Relaxed structures from a DFT study of these cases:
- the reaction Ga* + TMEDA(g) → Ga(TMEDA)* (TMEDA = tetramethylethylenediamine) at the added Ga atom (originally bonded to 6 F) on GaF3(01-12) with one added GaF3 unit
- the reaction Ga(TMEDA)* + 3 F* → GaF3(TMEDA)(g) (TMEDA = tetramethylethylenediamine) at the added Ga atom (originally bonded to 6 F) on GaF3(01-12) with one added GaF3 unit
- the reaction Ga* + 3 F* → GaF3(g) at the added Ga atom (originally bonded to 6 F) on GaF3(01-12) with one added GaF3 unit
- the reaction Ga* + 3 F* + TMEDA(g) → GaF3(TMEDA)(g) (TMEDA = tetramethylethylenediamine) at the added Ga atom (originally bonded to 6 F) on GaF3(01-12) with one added GaF3 unit
- the etch reaction GaF3(s) + TMEDA(g) → GaF3(TMEDA)(g) (TMEDA = tetramethylethylenediamine) of bulk GaF3 (R-3c)
- the added Ga atom (originally bonded to 6 F) carrying 1 TMEDA (TMEDA = tetramethylethylenediamine) on GaF3(01-12) with one added GaF3 unit

They can include metastable forms and reference structures, such as a clean host or a free molecule. Learned potentials proposed many of the starting structures, and made any amorphous part.

A slab (C6F147Ga49H16N2), relaxed in r2SCAN+rVV10 with the first 56 atoms held:
220
Lattice="14.2072 0 0 0.9766 14.1736 0 0 0 32.5" pbc="T T F"
F 6.819 0.623 6
F 13.922 0.623 6
F 3.511 4.167 6.001
F 10.614 4.166 6
F 7.306 7.71 6
F 14.411 7.71 6.001
F 3.999 11.253 6.001
F 11.103 11.253 6
F 2.131 0.551 7.268
F 9.235 0.551 7.268
F 4.355 1.89 7.332
F 11.459 1.89 7.331
F 5.927 4.095 7.269
F 13.031 4.095 7.268
F 1.047 5.433 7.332
F 8.151 5.433 7.331
F 2.62 7.638 7.269
F 9.723 7.638 7.268
F 4.843 8.977 7.332
F 11.947 8.977 7.331
F 6.415 11.182 7.269
F 13.519 11.181 7.269
F 1.536 12.52 7.332
F 8.639 12.52 7.331
Ga 0.254 0.226 7.605
Ga 7.357 0.226 7.605
Ga 4.05 3.77 7.606
Ga 11.153 3.77 7.605
Ga 0.742 7.313 7.606
Ga 7.846 7.313 7.605
Ga 4.538 10.857 7.606
Ga 11.642 10.857 7.605
Ga 3.792 0.278 8.02
Ga 10.896 0.278 8.02
Ga 0.484 3.821 8.02
Ga 7.588 3.821 8.02
Ga 4.28 7.365 8.02
Ga 11.384 7.365 8.02
Ga 0.973 10.908 8.02
Ga 8.076 10.908 8.02
F 7.137 2.047 8.249
F 14.241 2.047 8.249
F 2.252 3.317 8.225
F 9.355 3.317 8.225
F 3.829 5.591 8.25
F 10.933 5.591 8.249
F 6.048 6.86 8.226
F 13.151 6.86 8.225
F 7.626 9.134 8.249
F 14.729 9.134 8.25
F 2.74 10.403 8.226
F 9.844 10.403 8.225
F 4.318 12.678 8.249
F 11.421 12.678 8.249
F 6.536 13.947 8.225
F 13.639 13.947 8.225
F 5.089 10.527 9.45
F 4.566 3.446 9.469
F 11.668 3.434 9.465
F 1.24 7.013 9.494
F 8.355 6.987 9.458
F 12.146 10.57 9.501
F 1.758 14.086 9.462
F 8.853 14.081 9.471
F 3.415 0.885 9.71
F 10.523 0.859 9.719
F 7.208 4.414 9.712
F 14.318 4.386 9.72
F 3.904 7.977 9.703
F 11.012 7.964 9.702
F 7.73 11.514 9.716
F 14.783 11.534 9.687
F 6.243 7.973 10.842
F 2.976 11.535 10.763
F 5.767 0.892 10.868
F 12.871 0.902 10.871
F 1.027 2.238 10.916
F 8.107 2.241 10.889
F 2.454 4.412 10.878
F 9.554 4.417 10.865
F 4.815 5.783 10.879
F 11.902 5.765 10.85
F 13.362 7.975 10.898
F 1.515 9.322 10.924
F 8.6 9.332 10.877
F 10.071 11.539 10.936
F 5.311 12.886 10.855
F 12.41 12.872 10.927
Ga 0.466 0.472 11.211
Ga 7.571 0.463 11.225
Ga 4.26 4.014 11.219
Ga 11.364 4.001 11.216
Ga 8.048 7.555 11.208
Ga 4.764 11.106 11.188
Ga 0.951 7.538 11.288
Ga 11.877 11.089 11.303
Ga 1.226 11.121 11.404
Ga 4.024 0.476 11.475
Ga 11.127 0.468 11.494
Ga 0.709 4.008 11.508
Ga 7.812 4.018 11.485
Ga 11.609 7.544 11.465
Ga 4.505 7.567 11.469
Ga 8.324 11.104 11.491
F 2.216 0.045 11.83
F 10.823 2.295 11.84
F 6.002 3.595 11.836
F 13.105 3.573 11.846
F 7.51 5.843 11.839
F 14.603 5.807 11.829
F 2.725 7.103 11.808
F 9.786 7.11 11.777
F 4.225 9.407 11.831
F 11.296 9.368 11.805
F 6.506 10.693 11.822
F 13.658 10.667 11.833
F 0.907 12.95 11.803
F 9.314 0.062 11.854
F 3.735 2.3 11.852
F 8.007 12.935 11.851
F 0.09 1.077 13.01
F 7.189 1.104 13.001
F 3.875 4.642 12.998
F 10.979 4.609 12.992
F 7.628 8.186 12.967
F 4.438 11.777 12.959
F 0.658 7.982 13.078
F 1.966 11.003 13.093
F 11.606 11.684 13.09
F 4.557 0.145 13.245
F 12.105 7.11 13.192
F 5.005 7.229 13.24
F 11.661 0.181 13.263
F 1.219 3.721 13.295
F 8.33 3.679 13.252
F 8.835 10.755 13.252
F 9.994 8.102 14.246
F 12.335 9.448 14.221
F 13.958 11.93 14.343
F 2.462 1.066 14.408
F 9.555 1.03 14.527
F 6.233 4.57 14.457
F 13.34 4.574 14.534
F 8.61 5.977 14.515
F 2.937 8.178 14.548
F 5.325 9.53 14.483
F 6.783 11.636 14.516
F 9.108 13.078 14.507
F 4.821 2.448 14.556
F 11.919 2.445 14.571
Ga 8.233 7.788 14.648
Ga 4.977 11.326 14.639
Ga 7.744 0.693 14.689
Ga 0.662 0.789 14.707
Ga 4.432 4.257 14.69
Ga 11.526 4.252 14.697
F 1.517 6.045 14.681
F 0.704 9.695 14.749
Ga 12.223 11.219 14.83
F 2.083 13.151 14.819
Ga 1.111 7.867 14.95
Ga 1.464 11.364 14.889
Ga 11.765 7.791 15
Ga 11.353 0.65 15.12
Ga 4.244 0.676 15.092
Ga 8.032 4.222 15.108
Ga 4.721 7.771 15.089
Ga 8.622 11.282 15.117
Ga 0.937 4.298 15.17
F 6.587 7.339 15.345
F 3.29 10.893 15.321
F 6.094 0.256 15.404
F 13.245 0.3 15.433
F 7.576 2.366 15.449
F 2.801 3.816 15.418
F 9.879 3.78 15.4
F 11.322 5.923 15.416
F 13.564 7.371 15.369
F 10.442 10.88 15.366
F 4.793 12.981 15.428
F 0.524 2.419 15.508
F 4.289 5.928 15.462
F 8.122 9.436 15.462
F 11.929 12.988 15.45
F 12.994 10.568 16.412
F 11.167 8.334 16.55
F 3.797 1.128 16.72
F 7.637 4.75 16.724
F 4.509 8.311 16.747
F 1.282 8.496 16.726
F 1.16 11.338 16.727
F 8.264 11.831 16.741
F 11.061 1.123 16.783
F 0.582 4.73 16.825
Ga 14.365 9.924 17.71
H 13.178 12.935 17.667
H 3.335 9.574 17.837
H 11.483 11.396 18.097
H 3.028 11.286 18.219
F 13.422 8.58 18.361
C 3.046 10.274 18.616
C 13.616 12.73 18.64
H 14.677 12.965 18.6
H 2.059 7.852 18.896
C 11.939 11.042 19.017
N 13.403 11.305 18.975
N 1.702 9.913 19.129
H 11.77 9.972 19.106
H 3.77 10.216 19.435
H 13.127 13.365 19.384
C 1.773 8.536 19.69
H 11.503 11.579 19.864
H 1.705 11.854 19.91
H 0.8 8.235 20.067
C 1.294 10.881 20.18
C 13.992 10.958 20.289
H 2.523 8.517 20.485
H 13.578 9.991 20.579
H 13.702 11.699 21.041
H 1.734 10.593 21.139

A slab (C6F147Ga49H16N2), relaxed in r2SCAN+rVV10 with the first 56 atoms held:
220
Lattice="14.2072 0 0 0.9766 14.1736 0 0 0 32.5" pbc="T T F"
F 6.819 0.623 6
F 13.922 0.623 6
F 3.511 4.167 6.001
F 10.614 4.166 6
F 7.306 7.71 6
F 14.411 7.71 6.001
F 3.999 11.253 6.001
F 11.103 11.253 6
F 2.131 0.551 7.268
F 9.235 0.551 7.268
F 4.355 1.89 7.332
F 11.459 1.89 7.331
F 5.927 4.095 7.269
F 13.031 4.095 7.268
F 1.047 5.433 7.332
F 8.151 5.433 7.331
F 2.62 7.638 7.269
F 9.723 7.638 7.268
F 4.843 8.977 7.332
F 11.947 8.977 7.331
F 6.415 11.182 7.269
F 13.519 11.181 7.269
F 1.536 12.52 7.332
F 8.639 12.52 7.331
Ga 0.254 0.226 7.605
Ga 7.357 0.226 7.605
Ga 4.05 3.77 7.606
Ga 11.153 3.77 7.605
Ga 0.742 7.313 7.606
Ga 7.846 7.313 7.605
Ga 4.538 10.857 7.606
Ga 11.642 10.857 7.605
Ga 3.792 0.278 8.02
Ga 10.896 0.278 8.02
Ga 0.484 3.821 8.02
Ga 7.588 3.821 8.02
Ga 4.28 7.365 8.02
Ga 11.384 7.365 8.02
Ga 0.973 10.908 8.02
Ga 8.076 10.908 8.02
F 7.137 2.047 8.249
F 14.241 2.047 8.249
F 2.252 3.317 8.225
F 9.355 3.317 8.225
F 3.829 5.591 8.25
F 10.933 5.591 8.249
F 6.048 6.86 8.226
F 13.151 6.86 8.225
F 7.626 9.134 8.249
F 14.729 9.134 8.25
F 2.74 10.403 8.226
F 9.844 10.403 8.225
F 4.318 12.678 8.249
F 11.421 12.678 8.249
F 6.536 13.947 8.225
F 13.639 13.947 8.225
F 4.569 3.444 9.468
F 11.67 3.432 9.457
F 1.228 7.017 9.506
F 8.368 6.988 9.455
F 5.084 10.534 9.453
F 12.133 10.569 9.509
F 1.762 14.067 9.458
F 8.853 14.081 9.471
F 3.418 0.882 9.711
F 10.52 0.857 9.718
F 7.206 4.418 9.711
F 14.318 4.408 9.712
F 3.913 7.972 9.707
F 11.02 7.982 9.7
F 7.728 11.515 9.717
F 14.783 11.537 9.687
F 11.906 5.773 10.838
F 6.257 7.98 10.832
F 2.965 11.525 10.793
F 5.77 0.893 10.868
F 12.873 0.869 10.852
F 1.014 2.231 10.865
F 8.11 2.245 10.887
F 2.46 4.417 10.866
F 9.554 4.418 10.851
F 4.824 5.781 10.869
F 13.375 7.98 10.926
F 1.513 9.31 10.881
F 8.608 9.339 10.873
F 10.069 11.538 10.944
F 5.305 12.885 10.867
F 12.405 12.862 10.941
Ga 0.47 0.46 11.201
Ga 7.574 0.467 11.224
Ga 4.264 4.018 11.218
Ga 11.364 4.005 11.204
Ga 8.055 7.56 11.201
Ga 4.759 11.103 11.194
Ga 0.963 7.546 11.322
Ga 11.868 11.086 11.318
Ga 1.216 11.094 11.402
Ga 4.027 0.481 11.478
Ga 11.129 0.467 11.491
Ga 0.714 4.005 11.484
Ga 7.814 4.023 11.481
Ga 11.614 7.548 11.452
Ga 4.52 7.562 11.476
Ga 8.32 11.108 11.494
F 2.22 0.059 11.835
F 3.739 2.304 11.85
F 10.831 2.296 11.831
F 6.008 3.6 11.84
F 13.106 3.576 11.815
F 0.406 5.815 11.847
F 7.522 5.85 11.837
F 2.735 7.099 11.81
F 9.798 7.115 11.778
F 4.23 9.402 11.823
F 11.305 9.363 11.846
F 6.503 10.702 11.832
F 13.645 10.652 11.818
F 0.944 12.918 11.83
F 9.316 0.062 11.851
F 8.009 12.939 11.853
F 0.082 1.093 12.972
F 7.195 1.108 12.999
F 3.891 4.65 12.997
F 10.971 4.631 12.969
F 7.665 8.203 12.96
F 4.385 11.774 12.959
F 0.705 8.112 13.127
F 1.868 10.761 13.115
F 11.592 11.658 13.119
F 4.562 0.151 13.248
F 11.68 0.166 13.249
F 1.246 3.611 13.231
F 8.331 3.689 13.25
F 12.142 7.133 13.181
F 5.085 7.218 13.215
F 8.846 10.766 13.254
F 10.035 8.106 14.269
F 13.942 11.746 14.331
F 13.353 4.569 14.397
F 1.521 5.918 14.371
F 3.028 8.19 14.361
F 12.426 9.485 14.375
F 5.363 9.57 14.409
F 2.476 1.038 14.455
F 9.578 1.047 14.482
F 11.961 2.443 14.491
F 6.247 4.576 14.501
F 8.634 5.989 14.508
F 6.794 11.688 14.468
F 2.062 13.097 14.513
F 9.14 13.088 14.522
F 4.82 2.468 14.552
Ga 8.255 7.797 14.641
Ga 4.994 11.348 14.624
Ga 0.668 0.747 14.654
Ga 7.776 0.708 14.682
Ga 11.56 4.242 14.655
Ga 4.436 4.288 14.698
Ga 1.255 7.716 14.939
Ga 1.479 11.311 14.864
Ga 12.184 11.262 14.892
Ga 11.825 7.765 14.972
Ga 4.275 0.692 15.099
Ga 11.383 0.682 15.102
Ga 8.062 4.229 15.108
Ga 0.946 4.266 15.072
Ga 4.735 7.815 15.067
Ga 8.605 11.304 15.11
F 6.606 7.359 15.337
F 13.624 7.369 15.349
F 3.306 10.935 15.337
F 6.124 0.269 15.393
F 13.268 0.251 15.397
F 0.521 2.392 15.443
F 2.808 3.828 15.419
F 9.918 3.783 15.367
F 11.382 5.91 15.409
F 4.298 5.972 15.449
F 0.951 9.604 15.359
F 10.427 10.885 15.411
F 4.808 12.993 15.437
F 11.933 13.035 15.434
F 7.608 2.376 15.454
F 8.14 9.448 15.45
F 11.204 8.297 16.541
F 1.806 7.465 16.606
F 12.924 10.811 16.638
F 1.112 11.871 16.616
F 3.872 1.136 16.741
F 11.075 1.255 16.722
F 0.48 4.737 16.689
F 7.726 4.764 16.736
F 4.567 8.497 16.677
F 8.199 11.833 16.728
H 3.219 10.511 17.589
H 12.741 8.257 17.651
H 14.479 7.913 17.886
Ga 14.233 11.104 17.988
H 2.333 9.127 18.187
H 2.785 12.687 18.223
C 13.542 8.172 18.374
C 2.789 10.071 18.482
H 11.646 9.987 18.825
F 13.538 12.471 18.843
H 13.283 7.399 19.102
N 13.672 9.469 19.094
N 1.797 11.021 19.052
H 3.587 9.884 19.205
C 2.408 12.364 19.19
H 1.654 13.066 19.54
C 12.341 9.843 19.651
H 1.128 8.482 19.896
H 3.239 12.316 19.898
C 14.684 9.307 20.18
H 12.421 10.766 20.221
H 11.984 9.027 20.284
C 1.289 10.571 20.367
H 14.885 11.38 20.771
H 14.178 9.03 21.107
H 2.124 10.385 21.05

A slab (C6F147Ga49H16N2), relaxed in r2SCAN+rVV10 with the first 56 atoms held:
220
Lattice="14.2072 0 0 0.9766 14.1736 0 0 0 32.5" pbc="T T F"
F 6.819 0.623 6
F 13.922 0.623 6
F 3.511 4.167 6.001
F 10.614 4.166 6
F 7.306 7.71 6
F 14.411 7.71 6.001
F 3.999 11.253 6.001
F 11.103 11.253 6
F 2.131 0.551 7.268
F 9.235 0.551 7.268
F 4.355 1.89 7.332
F 11.459 1.89 7.331
F 5.927 4.095 7.269
F 13.031 4.095 7.268
F 1.047 5.433 7.332
F 8.151 5.433 7.331
F 2.62 7.638 7.269
F 9.723 7.638 7.268
F 4.843 8.977 7.332
F 11.947 8.977 7.331
F 6.415 11.182 7.269
F 13.519 11.181 7.269
F 1.536 12.52 7.332
F 8.639 12.52 7.331
Ga 0.254 0.226 7.605
Ga 7.357 0.226 7.605
Ga 4.05 3.77 7.606
Ga 11.153 3.77 7.605
Ga 0.742 7.313 7.606
Ga 7.846 7.313 7.605
Ga 4.538 10.857 7.606
Ga 11.642 10.857 7.605
Ga 3.792 0.278 8.02
Ga 10.896 0.278 8.02
Ga 0.484 3.821 8.02
Ga 7.588 3.821 8.02
Ga 4.28 7.365 8.02
Ga 11.384 7.365 8.02
Ga 0.973 10.908 8.02
Ga 8.076 10.908 8.02
F 7.137 2.047 8.249
F 14.241 2.047 8.249
F 2.252 3.317 8.225
F 9.355 3.317 8.225
F 3.829 5.591 8.25
F 10.933 5.591 8.249
F 6.048 6.86 8.226
F 13.151 6.86 8.225
F 7.626 9.134 8.249
F 14.729 9.134 8.25
F 2.74 10.403 8.226
F 9.844 10.403 8.225
F 4.318 12.678 8.249
F 11.421 12.678 8.249
F 6.536 13.947 8.225
F 13.639 13.947 8.225
F 5.089 10.527 9.45
F 4.566 3.446 9.469
F 11.668 3.434 9.465
F 1.238 7.014 9.495
F 8.356 6.987 9.459
F 12.146 10.57 9.501
F 1.758 14.085 9.461
F 8.853 14.081 9.471
F 3.415 0.885 9.71
F 10.522 0.86 9.718
F 7.208 4.414 9.712
F 14.318 4.387 9.719
F 3.904 7.977 9.704
F 11.013 7.964 9.702
F 7.729 11.514 9.716
F 14.783 11.535 9.687
F 6.243 7.973 10.843
F 2.976 11.535 10.762
F 5.768 0.892 10.868
F 12.871 0.901 10.869
F 1.028 2.238 10.914
F 8.108 2.241 10.889
F 2.454 4.413 10.878
F 9.554 4.417 10.865
F 4.815 5.783 10.879
F 11.903 5.765 10.851
F 13.363 7.975 10.902
F 1.515 9.322 10.925
F 8.6 9.332 10.877
F 10.071 11.539 10.936
F 5.311 12.886 10.855
F 12.41 12.872 10.927
Ga 0.466 0.472 11.209
Ga 7.572 0.464 11.225
Ga 4.26 4.014 11.22
Ga 11.364 4.001 11.216
Ga 8.048 7.555 11.208
Ga 4.764 11.106 11.187
Ga 0.952 7.538 11.291
Ga 11.877 11.089 11.303
Ga 1.226 11.121 11.402
Ga 4.024 0.476 11.475
Ga 11.127 0.469 11.493
Ga 0.709 4.008 11.507
Ga 7.812 4.018 11.484
Ga 11.609 7.544 11.466
Ga 4.505 7.567 11.47
Ga 8.324 11.104 11.491
F 2.216 0.046 11.83
F 10.823 2.295 11.839
F 6.002 3.595 11.836
F 13.106 3.573 11.845
F 7.511 5.843 11.839
F 14.603 5.807 11.83
F 2.726 7.103 11.809
F 9.787 7.11 11.778
F 4.226 9.407 11.831
F 11.295 9.368 11.806
F 6.506 10.693 11.822
F 13.658 10.668 11.833
F 0.908 12.95 11.803
F 9.314 0.062 11.854
F 3.735 2.3 11.852
F 8.007 12.936 11.851
F 0.089 1.079 13.007
F 7.189 1.104 13
F 3.876 4.642 12.999
F 10.978 4.61 12.992
F 7.629 8.186 12.967
F 4.438 11.777 12.958
F 0.663 7.979 13.084
F 1.966 10.999 13.091
F 11.606 11.683 13.09
F 4.558 0.146 13.244
F 12.105 7.11 13.194
F 5.003 7.229 13.241
F 11.662 0.182 13.262
F 1.221 3.724 13.294
F 8.33 3.679 13.251
F 8.835 10.755 13.252
F 12.337 9.448 14.224
F 9.996 8.104 14.25
F 13.957 11.929 14.339
F 2.463 1.068 14.407
F 9.555 1.031 14.527
F 6.234 4.57 14.454
F 13.34 4.577 14.528
F 8.612 5.977 14.513
F 5.325 9.529 14.483
F 6.783 11.636 14.516
F 9.108 13.078 14.506
F 4.821 2.448 14.558
F 11.921 2.446 14.57
Ga 8.235 7.787 14.648
F 2.937 8.178 14.559
Ga 4.977 11.325 14.638
Ga 7.745 0.693 14.689
Ga 0.663 0.789 14.703
Ga 4.432 4.258 14.691
Ga 11.528 4.253 14.696
F 1.517 6.047 14.694
F 0.704 9.697 14.752
Ga 12.222 11.219 14.83
F 2.085 13.151 14.805
Ga 1.464 11.366 14.884
Ga 11.767 7.79 15.002
Ga 1.111 7.87 14.96
Ga 4.244 0.675 15.092
Ga 11.355 0.651 15.117
Ga 8.032 4.222 15.106
Ga 4.724 7.77 15.091
Ga 8.622 11.283 15.117
Ga 0.937 4.297 15.168
F 6.589 7.337 15.344
F 3.289 10.894 15.318
F 6.094 0.256 15.404
F 13.247 0.297 15.43
F 7.576 2.367 15.447
F 2.8 3.816 15.418
F 9.88 3.78 15.398
F 11.323 5.922 15.418
F 13.565 7.37 15.373
F 10.442 10.879 15.366
F 4.793 12.98 15.427
F 11.927 12.99 15.447
F 0.523 2.417 15.503
F 4.291 5.927 15.465
F 8.122 9.436 15.462
F 12.992 10.572 16.416
F 11.176 8.334 16.555
F 3.796 1.125 16.72
F 7.637 4.751 16.721
F 1.272 8.507 16.738
F 1.159 11.355 16.72
F 8.264 11.833 16.74
F 11.065 1.124 16.781
F 0.572 4.713 16.824
F 4.52 8.309 16.75
H 13.15 12.942 17.608
Ga 14.366 9.949 17.72
H 3.333 9.541 17.842
H 11.482 11.383 18.112
H 3.057 11.272 18.151
F 13.429 8.617 18.399
H 14.658 13.027 18.522
C 3.06 10.278 18.591
C 13.602 12.776 18.582
H 1.99 7.883 18.968
C 11.955 11.08 19.042
N 13.414 11.359 18.966
N 1.713 9.964 19.126
H 11.802 10.013 19.183
H 13.11 13.426 19.31
H 3.786 10.244 19.409
C 1.762 8.611 19.742
H 1.737 11.94 19.811
H 11.524 11.651 19.869
C 1.332 10.982 20.138
H 0.796 8.361 20.172
C 14.033 11.066 20.279
H 2.542 8.599 20.507
H 13.624 10.114 20.62
H 13.76 11.839 21.006
H 1.796 10.739 21.099

A slab (C6F147Ga49H16N2), relaxed in r2SCAN+rVV10 with the first 56 atoms held:
220
Lattice="14.2072 0 0 0.9766 14.1736 0 0 0 32.5" pbc="T T F"
F 6.819 0.623 6
F 13.922 0.623 6
F 3.511 4.167 6.001
F 10.614 4.166 6
F 7.306 7.71 6
F 14.411 7.71 6.001
F 3.999 11.253 6.001
F 11.103 11.253 6
F 2.131 0.551 7.268
F 9.235 0.551 7.268
F 4.355 1.89 7.332
F 11.459 1.89 7.331
F 5.927 4.095 7.269
F 13.031 4.095 7.268
F 1.047 5.433 7.332
F 8.151 5.433 7.331
F 2.62 7.638 7.269
F 9.723 7.638 7.268
F 4.843 8.977 7.332
F 11.947 8.977 7.331
F 6.415 11.182 7.269
F 13.519 11.181 7.269
F 1.536 12.52 7.332
F 8.639 12.52 7.331
Ga 0.254 0.226 7.605
Ga 7.357 0.226 7.605
Ga 4.05 3.77 7.606
Ga 11.153 3.77 7.605
Ga 0.742 7.313 7.606
Ga 7.846 7.313 7.605
Ga 4.538 10.857 7.606
Ga 11.642 10.857 7.605
Ga 3.792 0.278 8.02
Ga 10.896 0.278 8.02
Ga 0.484 3.821 8.02
Ga 7.588 3.821 8.02
Ga 4.28 7.365 8.02
Ga 11.384 7.365 8.02
Ga 0.973 10.908 8.02
Ga 8.076 10.908 8.02
F 7.137 2.047 8.249
F 14.241 2.047 8.249
F 2.252 3.317 8.225
F 9.355 3.317 8.225
F 3.829 5.591 8.25
F 10.933 5.591 8.249
F 6.048 6.86 8.226
F 13.151 6.86 8.225
F 7.626 9.134 8.249
F 14.729 9.134 8.25
F 2.74 10.403 8.226
F 9.844 10.403 8.225
F 4.318 12.678 8.249
F 11.421 12.678 8.249
F 6.536 13.947 8.225
F 13.639 13.947 8.225
F 4.57 3.443 9.467
F 11.667 3.436 9.461
F 1.223 7.02 9.511
F 8.368 6.991 9.459
F 5.082 10.535 9.454
F 12.143 10.56 9.493
F 1.764 14.062 9.456
F 8.856 14.082 9.47
F 3.417 0.884 9.71
F 10.516 0.865 9.714
F 7.21 4.42 9.711
F 14.317 4.406 9.712
F 3.913 7.974 9.706
F 11.032 7.965 9.711
F 7.718 11.519 9.712
F 14.789 11.534 9.691
F 12.875 0.865 10.844
F 6.259 7.984 10.836
F 2.962 11.523 10.802
F 5.772 0.896 10.864
F 1.013 2.225 10.863
F 8.114 2.248 10.885
F 2.459 4.414 10.864
F 9.556 4.424 10.859
F 4.825 5.782 10.864
F 11.907 5.773 10.861
F 1.513 9.309 10.889
F 8.603 9.344 10.869
F 10.066 11.541 10.917
F 5.303 12.886 10.866
F 12.405 12.867 10.92
F 13.374 7.98 10.953
Ga 0.472 0.455 11.197
Ga 7.576 0.472 11.221
Ga 4.264 4.019 11.216
Ga 11.365 4.007 11.212
Ga 8.057 7.564 11.207
Ga 4.759 11.104 11.195
Ga 0.964 7.544 11.331
Ga 11.865 11.085 11.285
Ga 1.216 11.089 11.411
Ga 4.029 0.483 11.475
Ga 11.129 0.469 11.479
Ga 0.714 4 11.484
Ga 7.815 4.027 11.483
Ga 11.614 7.548 11.483
Ga 4.521 7.563 11.472
Ga 8.318 11.113 11.484
F 2.221 0.057 11.833
F 3.739 2.305 11.847
F 10.832 2.296 11.833
F 6.008 3.6 11.836
F 13.107 3.568 11.815
F 0.406 5.811 11.849
F 7.519 5.853 11.837
F 2.736 7.095 11.809
F 9.794 7.124 11.797
F 4.229 9.403 11.82
F 11.296 9.372 11.832
F 6.501 10.71 11.834
F 13.64 10.655 11.809
F 0.949 12.914 11.838
F 8.011 12.946 11.847
F 9.318 0.066 11.853
F 0.075 1.08 12.971
F 7.199 1.119 12.996
F 10.97 4.613 12.986
F 3.888 4.652 12.99
F 7.678 8.21 12.968
F 4.382 11.778 12.963
F 0.719 8.121 13.139
F 1.868 10.75 13.132
F 11.586 11.676 13.072
F 4.572 0.153 13.242
F 11.684 0.19 13.239
F 1.242 3.584 13.226
F 12.11 7.133 13.217
F 5.087 7.22 13.21
F 8.837 10.778 13.243
F 8.331 3.688 13.251
F 1.532 5.889 14.325
F 3.026 8.216 14.34
F 12.441 9.466 14.317
F 13.968 11.747 14.304
F 2.479 1.041 14.422
F 13.351 4.554 14.39
F 10.041 8.106 14.364
F 5.363 9.578 14.385
F 9.579 1.069 14.52
F 4.824 2.474 14.543
F 6.244 4.584 14.483
F 8.621 5.994 14.5
F 6.793 11.699 14.496
F 9.134 13.105 14.507
Ga 0.676 0.747 14.648
F 11.948 2.447 14.578
Ga 4.991 11.35 14.627
F 2.076 13.095 14.566
Ga 7.769 0.721 14.681
Ga 4.435 4.296 14.692
Ga 11.558 4.264 14.68
Ga 8.254 7.807 14.657
Ga 12.178 11.242 14.812
Ga 1.266 7.678 14.94
Ga 1.489 11.313 14.877
Ga 4.271 0.701 15.087
Ga 11.382 0.671 15.093
Ga 8.054 4.243 15.105
Ga 0.95 4.26 15.062
Ga 4.725 7.827 15.055
Ga 11.863 7.778 15.051
Ga 8.607 11.313 15.104
F 13.658 7.333 15.324
F 6.598 7.375 15.34
F 13.272 0.236 15.392
F 6.119 0.28 15.397
F 0.527 2.376 15.449
F 2.815 3.824 15.414
F 9.908 3.797 15.384
F 4.3 5.984 15.439
F 8.112 9.472 15.447
F 3.308 10.928 15.355
F 10.422 10.874 15.354
F 4.801 13.001 15.426
F 11.907 13.026 15.358
F 7.601 2.386 15.456
F 11.39 5.914 15.452
F 0.954 9.608 15.453
F 12.879 10.865 16.517
F 1.891 7.371 16.551
F 11.329 8.347 16.617
F 3.846 1.149 16.723
F 0.49 4.695 16.685
F 7.693 4.774 16.728
F 4.563 8.546 16.655
F 1.102 11.779 16.674
F 8.267 11.865 16.733
F 11.116 1.096 16.778
Ga 14.356 10.445 17.679
H 3.398 10.933 17.805
H 12.259 12.839 17.817
F 13.811 8.816 17.99
H 2.885 8.685 18.085
H 13.892 13.463 18.084
C 13.045 12.965 18.553
H 11.613 10.691 18.678
C 2.912 11.201 18.74
H 2.566 12.23 18.675
C 2.34 8.88 19.004
N 1.787 10.265 18.969
H 1.523 8.168 19.081
N 13.46 11.634 19.069
H 12.672 13.577 19.378
C 12.253 10.895 19.534
H 3.632 11.103 19.557
H 3.016 8.799 19.86
H 15.061 12.666 19.932
H 12.544 9.944 19.973
C 14.454 11.79 20.162
C 1.115 10.55 20.265
H 11.717 11.507 20.264
H 14.718 9.675 20.508
H 1.868 10.673 21.05
H 13.94 11.982 21.108
